Computed values

| Formula | Case | Method | Remark | Net p spin on the atom (in its PAW sphere) [electrons] |
|---|---|---|---|---|
| m-hafnia | complex of a nitrogen interstitial defect and a zirconium-for-hafnium substitution, charge 0, spin 1/2, about C1 symmetry, nucleus: O with 3 Hf at 2.04 to 2.15 Å, 2.51 Å from the atom with the most spin | HSE06 | this charge is never the stable one | 0.042 |